Calculated properties

Calculations on a parallel bilayer of H-MoTe2 midway between AbA BcB and AbA CaC stacking (registry given bottom first, anions in caps, symmetric dual-gate FET doping, electronic T = 300 K, frozen ions) with rev-vdW-DF2 (remark: not checked against measurements) yield an electronic free energy relative to AbA BcB stacking with 3×10¹³ electrons per cm² of 22.25 meV per unit cell.

With rev-vdW-DF2, we obtain for a stack of two identically oriented WSe2 monolayers with an interlayer registry halfway between AbA BcB and AbA CaC (registry given bottom first, anions in caps, symmetric dual-gate FET doping, electronic T = 300 K, frozen ions) (remark: not checked against measurements) an electronic free energy relative to AbA BcB stacking with 3×10¹³ electrons per cm² of 16.22 meV per unit cell.

Calculations on a stack of two identically oriented WS2 monolayers with an interlayer registry halfway between AbA BcB and AbA CaC (registry given bottom first, anions in caps, symmetric dual-gate FET doping, electronic T = 300 K, frozen ions) with r²SCAN+rVV10 (remark: not checked against measurements) yield an electronic free energy relative to AbA BcB stacking with 3×10¹³ electrons per cm² of 13.67 meV per unit cell.

With rev-vdW-DF2 with spin-orbit coupling, we obtain for a parallel bilayer of WS2 on MoS2 midway between AbA BcB and AbA CaC stacking (site letters run upward, anions uppercase, layers constrained to equal in-plane lattice constants, doped between two symmetric gate electrodes, Fermi statistics at 300 K, nuclei fixed) (remark: not checked against measurements) an electronic free energy relative to AbA BcB stacking with 3×10¹³ electrons per cm² of 15.43 meV per unit cell.

Calculations on a bilayer of WSSe (S-W-Se from the bottom) on WSSe (Se-W-S from the bottom) midway between AbA BcB and AbA CaC stacking (registry given bottom first, anions in caps, symmetric dual-gate FET doping, electronic T = 300 K, frozen ions) with rev-vdW-DF2 with spin-orbit coupling (remark: not checked against measurements) yield an electronic free energy relative to AbA BcB stacking with 3×10¹³ electrons per cm² of 16.74 meV per unit cell.